TaSnS4 (P21/m), sheet, 1 layer by rVV10 → E_f -0.71 eV atom⁻¹
V4Ru8GaSi3 (Pmmm, orthorhombic) by r2SCAN meta-GGA → E_f -0.56 eV atom⁻¹
CaPbO3 (Pnma) by r²SCAN+rVV10 → E_f -2.01 eV atom⁻¹
BiIn2Sb3Te9 (Cm, monoclinic), atomically thin sheet, 1 monolayer by vdW-DF-C09 (remark: doubtful: it includes the strain energy of another functional's geometry) → E_f -0.10 eV atom⁻¹
SnTe3 (P4/nmm, tetragonal) by MACE-MPA-0 (machine-learned potential) → E_f -0.13 eV atom⁻¹
ordered Ba0.5Ca1.5LaNbO6 (Pm, monoclinic) by GGA-PBEsol → E_f -3.11 eV atom⁻¹
Sc3Au3ZnSn2 (Amm2, orthorhombic) by PET-MAD-S 1.6 (machine-learned potential) → E_f -0.69 eV atom⁻¹
K2NaI3 (Immm) by r2SCAN meta-GGA → E_f -1.74 eV atom⁻¹